amorphous InGaZnO4 with 6.9 OH per nm², band of the O-H stretch of hydrogen-bonded OH bonded to Ga and In (the higher in wavenumber of 2 such; one mode per cell) at the reacting site before the step O-H* + O-WF5* → (O)2WF4* + HF (earlier: WF6 binds at O-H and loses F as HF), 1.2 nm² cell; rev-vdW-DF2 (remark: such values missed their lab check in r2SCAN+rVV10; one small patch, and a learned potential made the glass); wave number (harmonic): 3509 cm⁻¹
organosilicate glass (SiCOH) with one methyl group to three Si (modelled as Si30C10O55H30), reaction Si-CH3 + HBr → Si-Br + CH4 of one molecule with one Si-CH3 bond, at one 1.83 Å bond picked for a low transition state, with the attacked Si bonded to 3 O and 1 C, and the leaving C to 3 H and 1 Si at angles of 110°, 110° and 112° to the bond; rev-vdW-DF2 on r2SCAN+rVV10 geometries (remark: not checked against measurements; the glass is a bond-switching model); pre-reactive complex energy relative to the separated reactants (free molecule and empty glass): -0.20 eV
the gas-phase oxidative addition CuI + CH3CH2I → Cu(C2H5)I2; transition-state theory with Eckart tunneling on ωB97M-V//ωB97X-D3(BJ) (remark: this method missed its lab check on rates; needs a change of spin, so may be far slower; may be far slower at low pressure; a path in another spin may be far faster; backside and radical paths weren't searched); log10 of the per-collision reaction probability at 100 °C for the triplet pathway in the high-pressure limit: -32.8; log10 of the per-collision reaction probability at 200 °C for the triplet pathway in the high-pressure limit: -26.6; log10 of the per-collision reaction probability at 300 °C for the triplet pathway in the high-pressure limit: -22.6; log10 of the per-collision reaction probability at 400 °C for the triplet pathway in the high-pressure limit: -19.8
RhCl(CO)* → RhCl* + CO* over RhSi(011) in the MnP structure type (b < a < c), Si-terminated, carrying 15.2 Si/nm², 1.58 nm² cell; harmonic transition-state theory on r2SCAN+rVV10//rev-vdW-DF2 (remark: the same calculation in rev-vdW-DF2 missed its lab check on clean surfaces' barriers; the surface itself rearranges; the barrier may be too high, as the path starts above the reactants' lowest state); log10 of the reverse rate coefficient in s⁻¹ per surface site at 300 °C, for unit coverages of the reacting species: 8.3